Simulation summary

According to r2SCAN, neutral V_Mg (next to 1 Bi, 1 In and 10 Mg) in BiInMg₁₄ (space group P6̄m2) (supercell size: 48 atoms) has an avg. 1NN radial relaxation around the defect (+ outward, − inward) of -0.040 Å and a largest displacement of a host atom of 0.099 Å. According to r2SCAN+SOC, neutral V_Ga (next to 2 As, 1 P and 1 Sb) in ordered GaP₀.₂₅As₀.₅Sb₀.₂₅ (space group Amm2) (32-site supercell, all Δμ = 0 relative to the elemental phases) (remark: doubtful: it includes the strain energy of another functional's geometry) has a defect formation enthalpy ΔHf of 2.7 eV. At the PBEsol level, PdAgF4 (space group P21/c) (remark: without LO-TO splitting) shows a top zone-centre optical mode of 514 cm-1. According to PBEsol, the (110) surface of MgScZr (space group I4mm) (t_film = 11.3 Å) has an E_vac − EF of 3.5 eV. According to LDA, Cu₇Ni₅ (space group P3m1) (remark: doubtful: it includes the strain energy of another functional's geometry) has a formation enthalpy of 0.0 eV/atom. According to r2SCAN, Sn_As (site 2 of 2) in As₅Ga₆P (space group P31m) (1 in every 15 substituted) (remark: doubtful) has an energy of substitution of 1.9 eV. According to MS-PBEl, N₂Sc₂Zr (space group R3̄m) has a N(E) within ~0.4 eV of EF of 0.508 states/eV per atom. According to HSE12s, the (101) surface of Mg₂Y₃ (space group P4/mmm) (t_film = 10.9 Å) has a calculated E_gap of 0.0 eV. According to r2SCAN, Ca₄LaSr₂ (space group P3m1) has a calculated E_gap of 0.0 eV. At the r2SCAN level, Bi₂FeHfO₆ (space group P2₁/c) shows a magnetic moment of 0.4 Bohr magnetons per atom. According to PBEsol, neutral Mg_Zr in Co₂MgZr (space group Fm3̄m) (supercell size: 32 atoms) has an avg. 1NN radial relaxation around the defect (+ outward, − inward) of 0.012 Å and a largest displacement of a host atom of 0.037 Å. At the PBEsol level, the (100) surface of TaWMo (space group Fmm2) (7.9 Å film) shows a calculated E_gap of 0.0 eV.